Simulation summary

rhombohedral BiI3 (R-3) by DFT-HSE06 -> computed bandgap 3.15 eV; vs experimental value: band gap = 1.67 eV
Ru2Os3AlB4 (Pmmm) by DFT-r2SCAN -> computed bandgap 0.00 eV
Tl2MgF4 (I4/mmm) by DD-r2SCANH with spin-orbit coupling -> computed bandgap 5.71 eV
NbTeSe (P3m1) by DFT-r2SCAN -> computed bandgap 0.00 eV
BaCaSi (P4/nmm) by DFT-r2SCAN -> computed bandgap 0.21 eV
SrAg4In2 (I4/mmm) by DFT-r2SCAN -> computed bandgap 0.00 eV
Rh3InPbSe2 (R-3m) by DFT-r2SCAN -> computed bandgap 0.00 eV
Cr3GeC (Cmcm) by DFT-PBEsol -> computed bandgap 0.00 eV
BaIn3Sn (I4mm) by DFT-PBEsol -> computed bandgap 0.00 eV
Ba2SrTeO6 (R-3) by DFT-HSE06 -> computed bandgap 5.38 eV
NaAlSi3O8 (Pc) by DFT-HSE06 -> computed bandgap 6.94 eV
Zn2In(BO3)I2 (R3) by DFT-r2SCAN -> computed bandgap 3.15 eV
H3AsO3 (R3) by r2SCAN+rVV10 -> computed bandgap 4.92 eV
HfO(ClO2)2 (C222) by DFT-r2SCAN -> computed bandgap 2.95 eV
TeSe2 (C2) by DFT-HSE06 -> computed bandgap 0.78 eV
NaIO3 (R3c) by G0W0 with spin-orbit coupling -> computed bandgap 4.89 eV